Simulation summary

1. FeS, freestanding sheet, uniaxially strained in-plane by +0.75%, normal to a shortest lattice vector: GGA-PBEsol density of states within about 0.2 eV of the Fermi level 0.504 states/eV per atom, energy relative to the unstrained cell 0.112 meV/atom, uniaxial stress, positive in tension 0.304 N/m
2. C54 TiSi₂ (Fddd), pressurized to 3 GPa: GGA-PBEsol density of states within about 0.2 eV of the Fermi level 0.357 states/eV per atom
3. tetragonal Zn₂AuNi₂Ti (P4mm), -0.8% isotropic strain within the (100) plane: GGA-PBE density of states within about 0.2 eV of the Fermi level 0.740 states/eV per atom, mean in-plane stress, positive in tension -0.579 GPa
4. hexagonal TiSTe (P6₃mc): PBE+D3(BJ) (remark: doubtful) density of states within about 0.2 eV of the Fermi level 0.497 states/eV per atom
5. monoclinic Al₂AsN (Cm), +0.5% isotropic strain within the (010) plane: r²SCAN density of states within about 0.2 eV of the Fermi level 0.018 states/eV per atom, energy relative to the unstrained cell 0.496 meV/atom, mean in-plane stress, positive in tension 1.055 GPa
6. rhombohedral Cd₄SnSTe₄ (R3m): rev-vdW-DF2 density of states within about 0.2 eV of the Fermi level 0.248 states/eV per atom
7. hexagonal SnZnN₂ (P6̄m2): vdW-DF-cx density of states within about 0.2 eV of the Fermi level 0.259 states/eV per atom, mean Fermi velocity 2.863 10⁵ m/s
8. orthorhombic Ru₃CoNb₂Ti₂ (Fmmm): rev-vdW-DF2 (remark: doubtful) density of states within about 0.2 eV of the Fermi level 1.153 states/eV per atom